First-principles data

Formula	Space group	Functional	Remark	Result
amorphous germanium-antimony-tellurium (22 at.% Ge, 48 at.% Sb and 30 at.% Te)	-	r²SCAN with HSE06's shift	a learned potential made the glass; this method failed a lab check: Tauc gap, between like materials	calculated Tauc gap 0.220 eV
hexagonal Ca-Pt-Bi compound CaPtBi	P6_3mc	DFT (r2SCAN)	-	field gradient Vzz (Pt) 8.36 ×10²¹ V/m²; field gradient's asymmetry (Pt) 0.00
SrZnIO6	P312	hybrid DFT (HSE06)	-	sizes of the largest moments within atomic spheres (O) 0.27 μB; sizes of the largest moments within atomic spheres (Zn) 0.11 μB
tetragonal zirconium niobium gold germanide ZrNbAu2Ge4	P4mm	DFT (r2SCAN)	-	field gradient Vzz (Au) 13.8 ×10²¹ V/m²; field gradient's asymmetry (Au) 0.00; quadrupole coupling size (Au) 182 MHz; highest NQR line (Au) 91.0 MHz